Simulation summary

half-Heusler HfNiSn in F-43m; DFT-HSE06; calculated Eg (direct): 1.487 eV
TiRhIrAl in P4mm, on the lattice of TiRhCoAl; DFT-PBEsol; average nearest-neighbor distance ⟨dNN⟩: 2.552 angstrom; average Ir-site bond length (8 nearest neighbors): 2.575 angstrom
hcp Mg in P63/mmc; DFT-PBEsol; elastic modulus C13: 20.71 GPa; elastic modulus C33: 69.47 GPa; elastic modulus C44: 18.70 GPa; Poisson's ratio (Hill): 0.274; longitudinal wave velocity of the polycrystalline aggregate: 6.018 km/s; transverse sound velocity vt of the polycrystalline aggregate: 3.357 km/s; vs lab value: C13 = 20.8 GPa (hcp, single crystal, 298 K), C33 = 59.4 GPa (hexagonal, single crystal), C44 = 16.4 GPa (single crystal, 298 K), Poisson's ratio = 0.29 (hcp, polycrystal), longitudinal speed of sound = 5.77 km/s (drawn, annealed), transverse speed of sound = 3.06 km/s
ZrTaSi2 in R-3m; DFT-PBEsol; ρ(300 K): 47.5 μΩ·cm
CdInAlO4 in R3m; DFT-PBEsol (remark: doubtful); low-frequency dielectric constant: 10.5
scandium monoselenide (ScSe) in P63/mmc; DFT-PBEsol; mass density: 5.180 g/cm3; average nearest-neighbor distance ⟨dNN⟩: 2.713 angstrom; cell parameter a: 3.721 angstrom; lattice parameter c: 6.627 angstrom; average Se-site bond length (6 nearest neighbors): 2.713 angstrom
ordered Sc0.5Al0.5N in R-3m; DFT-PBEsol; calculated Eg (direct): 2.520 eV
molybdenum (Mo) in Im-3m, +1.5% shear strain between [110] and [001]; DFT-r2SCAN; electron-phonon coupling parameter: 0.419; electron mean free path λ (300 K): 13.28 nm; vs lab value: Mo (bcc, Im-3m): electron–phonon coupling constant = 0.41 (by McMillan's formula, Coulomb pseudopotential taken as 0.13)